Computed values

| Crystal | Space group | System | Method | Substitution energy [eV] |
|---|---|---|---|---|
| CoLa2MgC | P4/mmm | Fe(Co), 1-in-6 replacement | DFT (r2SCAN) | 0.44 |